Calculated properties

crystal; system; theory; remark; QCC C_Q for Zn-67 [MHz]
amorphous In-Zn mixed oxide with a molar In-to-Zn ratio of 1:5; "Zn atom (bonded to 4 O; 3.24 Å from the defect) at an O vacancy holding one H (charge +1; as H on metal; the missing O was bonded to 2 In and 2 Zn; nearest metals Zn at 1.9 Å, In at 2.2 Å, In at 2.4 Å, Zn at 2.7 Å and Zn at 3.6 Å)"; HSE06 on r2SCAN geometries; "such values missed their lab check; a learned potential made the glass"; -19.2